Calculated properties

HgAg₂SiSe₂S₂ (#42), positive charge carriers (holes); HSE06 with spin–orbit coupling; absolute Seebeck coefficient S(T = 600 K) at doping level N = 1e+18 cm⁻³ 631 uV/K; absolute Seebeck coefficient S(T = 600 K) at doping level N = 1e+19 cm⁻³ 433 uV/K; absolute Seebeck coefficient S(T = 600 K) at doping level N = 1e+20 cm⁻³ 242 uV/K; absolute Seebeck coefficient S(T = 600 K) at doping level N = 1e+21 cm⁻³ 93 uV/K
ZrSrGe₂O₇ (#5), positive charge carriers (holes); r2SCAN with spin–orbit coupling; absolute Seebeck coefficient S(T = 600 K) at doping level N = 1e+18 cm⁻³ 782 uV/K; absolute Seebeck coefficient S(T = 600 K) at doping level N = 1e+19 cm⁻³ 583 uV/K; absolute Seebeck coefficient S(T = 600 K) at doping level N = 1e+20 cm⁻³ 386 uV/K; absolute Seebeck coefficient S(T = 600 K) at doping level N = 1e+21 cm⁻³ 196 uV/K
AuSiP (#160), electrons in the conduction band; HSE06 with spin–orbit coupling; absolute Seebeck coefficient S(T = 600 K) at doping level N = 1e+18 cm⁻³ -490 uV/K; absolute Seebeck coefficient S(T = 600 K) at doping level N = 1e+19 cm⁻³ -298 uV/K; absolute Seebeck coefficient S(T = 600 K) at doping level N = 1e+20 cm⁻³ -136 uV/K
YBS₃ (#14), electrons in the conduction band; HSE06 with spin–orbit coupling; absolute Seebeck coefficient S(T = 600 K) at doping level N = 1e+18 cm⁻³ -668 uV/K; absolute Seebeck coefficient S(T = 600 K) at doping level N = 1e+19 cm⁻³ -471 uV/K; absolute Seebeck coefficient S(T = 600 K) at doping level N = 1e+20 cm⁻³ -280 uV/K; absolute Seebeck coefficient S(T = 600 K) at doping level N = 1e+21 cm⁻³ -116 uV/K
α-SnS (Pnma), holes; HSE06 with spin–orbit coupling; absolute Seebeck coefficient S(T = 600 K) at doping level N = 1e+18 cm⁻³ 498 uV/K; absolute Seebeck coefficient S(T = 600 K) at doping level N = 1e+19 cm⁻³ 305 uV/K; absolute Seebeck coefficient S(T = 600 K) at doping level N = 1e+20 cm⁻³ 139 uV/K; absolute Seebeck coefficient S(T = 600 K) at doping level N = 1e+21 cm⁻³ 36 uV/K
Rb₂Si₂O₅ (#15), positive charge carriers (holes); r2SCAN with spin–orbit coupling (remark: The holes are so heavy that they may hop rather than move in bands, which the calculation assumes); absolute Seebeck coefficient S(T = 600 K) at doping level N = 1e+18 cm⁻³ 763 uV/K; absolute Seebeck coefficient S(T = 600 K) at doping level N = 1e+19 cm⁻³ 565 uV/K; absolute Seebeck coefficient S(T = 600 K) at doping level N = 1e+20 cm⁻³ 366 uV/K; absolute Seebeck coefficient S(T = 600 K) at doping level N = 1e+21 cm⁻³ 167 uV/K
WCaSr₂O₆ (#14), positive charge carriers (holes); HSE06 with spin–orbit coupling (remark: The holes are so heavy that they may hop rather than move in bands, which the calculation assumes); absolute Seebeck coefficient S(T = 600 K) at doping level N = 1e+18 cm⁻³ 869 uV/K; absolute Seebeck coefficient S(T = 600 K) at doping level N = 1e+19 cm⁻³ 670 uV/K; absolute Seebeck coefficient S(T = 600 K) at doping level N = 1e+20 cm⁻³ 472 uV/K; absolute Seebeck coefficient S(T = 600 K) at doping level N = 1e+21 cm⁻³ 273 uV/K
BaCa2S3 (P-3m1), electrons; HSE06 with spin–orbit coupling; absolute Seebeck coefficient S(T = 600 K) at doping level N = 1e+18 cm⁻³ -591 uV/K; absolute Seebeck coefficient S(T = 600 K) at doping level N = 1e+19 cm⁻³ -394 uV/K; absolute Seebeck coefficient S(T = 600 K) at doping level N = 1e+20 cm⁻³ -204 uV/K; absolute Seebeck coefficient S(T = 600 K) at doping level N = 1e+21 cm⁻³ -61 uV/K
Al(OH)₂Cl·2H₂O (#15), electrons in the conduction band; HSE06 with spin–orbit coupling; absolute Seebeck coefficient S(T = 600 K) at doping level N = 1e+18 cm⁻³ -490 uV/K; absolute Seebeck coefficient S(T = 600 K) at doping level N = 1e+19 cm⁻³ -295 uV/K; absolute Seebeck coefficient S(T = 600 K) at doping level N = 1e+20 cm⁻³ -122 uV/K
CaTe2F10 (C2/c), electrons; r2SCAN with spin–orbit coupling; absolute Seebeck coefficient S(T = 600 K) at doping level N = 1e+18 cm⁻³ -721 uV/K; absolute Seebeck coefficient S(T = 600 K) at doping level N = 1e+19 cm⁻³ -523 uV/K; absolute Seebeck coefficient S(T = 600 K) at doping level N = 1e+20 cm⁻³ -325 uV/K; absolute Seebeck coefficient S(T = 600 K) at doping level N = 1e+21 cm⁻³ -136 uV/K
In₂SeS₂ (#164), electrons in the conduction band; HSE06 with spin–orbit coupling; absolute Seebeck coefficient S(T = 600 K) at doping level N = 1e+18 cm⁻³ -517 uV/K; absolute Seebeck coefficient S(T = 600 K) at doping level N = 1e+19 cm⁻³ -321 uV/K; absolute Seebeck coefficient S(T = 600 K) at doping level N = 1e+20 cm⁻³ -143 uV/K; absolute Seebeck coefficient S(T = 600 K) at doping level N = 1e+21 cm⁻³ -42 uV/K
Al₄Zr₃C₆ (#166), electrons in the conduction band; HSE06 with spin–orbit coupling; absolute Seebeck coefficient S(T = 600 K) at doping level N = 1e+18 cm⁻³ -1 uV/K; absolute Seebeck coefficient S(T = 600 K) at doping level N = 1e+19 cm⁻³ -1 uV/K; absolute Seebeck coefficient S(T = 600 K) at doping level N = 1e+20 cm⁻³ -2 uV/K; absolute Seebeck coefficient S(T = 600 K) at doping level N = 1e+21 cm⁻³ -3 uV/K
GaLi₅S₄ (#11), positive charge carriers (holes); r2SCAN with spin–orbit coupling; absolute Seebeck coefficient S(T = 600 K) at doping level N = 1e+18 cm⁻³ 621 uV/K; absolute Seebeck coefficient S(T = 600 K) at doping level N = 1e+19 cm⁻³ 423 uV/K; absolute Seebeck coefficient S(T = 600 K) at doping level N = 1e+20 cm⁻³ 232 uV/K; absolute Seebeck coefficient S(T = 600 K) at doping level N = 1e+21 cm⁻³ 98 uV/K
NdTeCl (P4/nmm), holes; r2SCAN with spin–orbit coupling (remark: The undoped crystal's own electrons and holes change the coefficient by 10 μV/K or more up to 10¹⁸ per cm³ at 600 K and up to 10¹⁹ at 900 K, and the second set's often at heavier doping and lower temperature too. Those values hang on the gap, and on giving electrons and holes the same relaxation time. r2SCAN usually makes a gap too narrow. In the DFT code and without spin-orbit coupling, HSE06 gives these bands a gap of 1.00 eV); absolute Seebeck coefficient S(T = 600 K) at doping level N = 1e+18 cm⁻³ 374 uV/K; absolute Seebeck coefficient S(T = 600 K) at doping level N = 1e+19 cm⁻³ 314 uV/K; absolute Seebeck coefficient S(T = 600 K) at doping level N = 1e+20 cm⁻³ 150 uV/K; absolute Seebeck coefficient S(T = 600 K) at doping level N = 1e+21 cm⁻³ 48 uV/K
HfZr2N4 (Cmcm), electrons; r2SCAN with spin–orbit coupling (remark: The undoped crystal's own electrons and holes change the coefficient by 10 μV/K or more up to 10¹⁸ per cm³ at 300 K, up to 10¹⁹ at 600 K and up to 10²⁰ at 900 K, and the second set's often at heavier doping and lower temperature too. Those values hang on the gap, and on giving electrons and holes the same relaxation time. r2SCAN usually makes a gap too narrow. HSE06 gives these bands a gap of 0.71 eV); absolute Seebeck coefficient S(T = 600 K) at doping level N = 1e+18 cm⁻³ -110 uV/K; absolute Seebeck coefficient S(T = 600 K) at doping level N = 1e+19 cm⁻³ -242 uV/K; absolute Seebeck coefficient S(T = 600 K) at doping level N = 1e+20 cm⁻³ -160 uV/K; absolute Seebeck coefficient S(T = 600 K) at doping level N = 1e+21 cm⁻³ -49 uV/K
TeSe₂ (#166), positive charge carriers (holes); r2SCAN with spin–orbit coupling (remark: The undoped crystal's own electrons and holes change the coefficient by 10 μV/K or more up to 10¹⁹ per cm³ at 300 K, up to 10²⁰ at 600 K and up to 10²⁰ at 900 K, and the second set's often at heavier doping and lower temperature too. Those values, of which some even have their sign reversed, hang on the gap, and on giving electrons and holes the same relaxation time. r2SCAN usually makes a gap too narrow. HSE06 gives these bands a gap of 0.21 eV); absolute Seebeck coefficient S(T = 600 K) at doping level N = 1e+18 cm⁻³ -25 uV/K; absolute Seebeck coefficient S(T = 600 K) at doping level N = 1e+19 cm⁻³ 109 uV/K; absolute Seebeck coefficient S(T = 600 K) at doping level N = 1e+20 cm⁻³ 293 uV/K; absolute Seebeck coefficient S(T = 600 K) at doping level N = 1e+21 cm⁻³ 136 uV/K
AlZn₂CuS₄ (#121), positive charge carriers (holes); r2SCAN with spin–orbit coupling; absolute Seebeck coefficient S(T = 600 K) at doping level N = 1e+18 cm⁻³ 746 uV/K; absolute Seebeck coefficient S(T = 600 K) at doping level N = 1e+19 cm⁻³ 548 uV/K; absolute Seebeck coefficient S(T = 600 K) at doping level N = 1e+20 cm⁻³ 355 uV/K; absolute Seebeck coefficient S(T = 600 K) at doping level N = 1e+21 cm⁻³ 187 uV/K
PtSe₂ (#166), positive charge carriers (holes); r2SCAN with spin–orbit coupling (remark: The undoped crystal's own electrons and holes change the coefficient by 10 μV/K or more up to 10¹⁹ per cm³ at 600 K and up to 10²⁰ at 900 K, and the second set's often at heavier doping and lower temperature too. Those values, of which some even have their sign reversed, hang on the gap, and on giving electrons and holes the same relaxation time. r2SCAN usually makes a gap too narrow. HSE06 gives these bands a gap of 0.76 eV); absolute Seebeck coefficient S(T = 600 K) at doping level N = 1e+18 cm⁻³ -142 uV/K; absolute Seebeck coefficient S(T = 600 K) at doping level N = 1e+19 cm⁻³ 352 uV/K; absolute Seebeck coefficient S(T = 600 K) at doping level N = 1e+20 cm⁻³ 274 uV/K; absolute Seebeck coefficient S(T = 600 K) at doping level N = 1e+21 cm⁻³ 99 uV/K
orthorhombic CuS (Cmcm), electrons; r2SCAN with spin–orbit coupling (remark: The undoped crystal's own electrons and holes change the coefficient by 10 μV/K or more up to 10²¹ per cm³ at 300 K, up to 10²¹ at 600 K and up to 10²¹ at 900 K, and the second set's often at heavier doping and lower temperature too. Those values, of which some even have their sign reversed, hang on the overlap, and on giving electrons and holes the same relaxation time. r2SCAN can close a real gap. HSE06 gives these bands no gap); absolute Seebeck coefficient S(T = 600 K) at doping level N = 1e+18 cm⁻³ 16 uV/K; absolute Seebeck coefficient S(T = 600 K) at doping level N = 1e+19 cm⁻³ 16 uV/K; absolute Seebeck coefficient S(T = 600 K) at doping level N = 1e+20 cm⁻³ 16 uV/K; absolute Seebeck coefficient S(T = 600 K) at doping level N = 1e+21 cm⁻³ 18 uV/K
ordered W₀.₅Mo₀.₅S₂ (#187), electrons in the conduction band; r2SCAN with spin–orbit coupling (remark: The undoped crystal's own electrons and holes change the coefficient by 10 μV/K or more up to 10¹⁸ per cm³ at 900 K, and the second set's often at heavier doping and lower temperature too. Those values hang on the gap, and on giving electrons and holes the same relaxation time. r2SCAN usually makes a gap too narrow. HSE06 gives these bands a gap of 1.34 eV); absolute Seebeck coefficient S(T = 600 K) at doping level N = 1e+18 cm⁻³ -687 uV/K; absolute Seebeck coefficient S(T = 600 K) at doping level N = 1e+19 cm⁻³ -489 uV/K; absolute Seebeck coefficient S(T = 600 K) at doping level N = 1e+20 cm⁻³ -295 uV/K; absolute Seebeck coefficient S(T = 600 K) at doping level N = 1e+21 cm⁻³ -125 uV/K
chalcopyrite GaAgSe₂ (#122), positive charge carriers (holes); r2SCAN with spin–orbit coupling (remark: The undoped crystal's own electrons and holes change the coefficient by 10 μV/K or more up to 10¹⁸ per cm³ at 900 K, and the second set's often at heavier doping and lower temperature too. Those values hang on the gap, and on giving electrons and holes the same relaxation time. r2SCAN usually makes a gap too narrow. HSE06 gives these bands a gap of 1.37 eV); absolute Seebeck coefficient S(T = 600 K) at doping level N = 1e+18 cm⁻³ 609 uV/K; absolute Seebeck coefficient S(T = 600 K) at doping level N = 1e+19 cm⁻³ 415 uV/K; absolute Seebeck coefficient S(T = 600 K) at doping level N = 1e+20 cm⁻³ 240 uV/K; absolute Seebeck coefficient S(T = 600 K) at doping level N = 1e+21 cm⁻³ 115 uV/K
Ag2GeTe2Se (Cmc21), holes; r2SCAN with spin–orbit coupling (remark: The undoped crystal's own electrons and holes change the coefficient by 10 μV/K or more up to 10¹⁸ per cm³ at 300 K, up to 10¹⁹ at 600 K and up to 10²⁰ at 900 K, and the second set's often at heavier doping and lower temperature too. Those values, of which some even have their sign reversed, hang on the gap, and on giving electrons and holes the same relaxation time. r2SCAN usually makes a gap too narrow. HSE06 gives these bands a gap of 0.53 eV); absolute Seebeck coefficient S(T = 600 K) at doping level N = 1e+18 cm⁻³ -109 uV/K; absolute Seebeck coefficient S(T = 600 K) at doping level N = 1e+19 cm⁻³ 79 uV/K; absolute Seebeck coefficient S(T = 600 K) at doping level N = 1e+20 cm⁻³ 250 uV/K; absolute Seebeck coefficient S(T = 600 K) at doping level N = 1e+21 cm⁻³ 83 uV/K
CrLiRbO₄ (#159), electrons in the conduction band; r2SCAN with spin–orbit coupling (remark: The electrons are so heavy that they may hop rather than move in bands, which the calculation assumes); absolute Seebeck coefficient S(T = 600 K) at doping level N = 1e+18 cm⁻³ -854 uV/K; absolute Seebeck coefficient S(T = 600 K) at doping level N = 1e+19 cm⁻³ -656 uV/K; absolute Seebeck coefficient S(T = 600 K) at doping level N = 1e+20 cm⁻³ -457 uV/K; absolute Seebeck coefficient S(T = 600 K) at doping level N = 1e+21 cm⁻³ -257 uV/K
Nb₂MgO₆ (#136), positive charge carriers (holes); HSE06 with spin–orbit coupling; absolute Seebeck coefficient S(T = 600 K) at doping level N = 1e+18 cm⁻³ 662 uV/K; absolute Seebeck coefficient S(T = 600 K) at doping level N = 1e+19 cm⁻³ 464 uV/K; absolute Seebeck coefficient S(T = 600 K) at doping level N = 1e+20 cm⁻³ 269 uV/K; absolute Seebeck coefficient S(T = 600 K) at doping level N = 1e+21 cm⁻³ 102 uV/K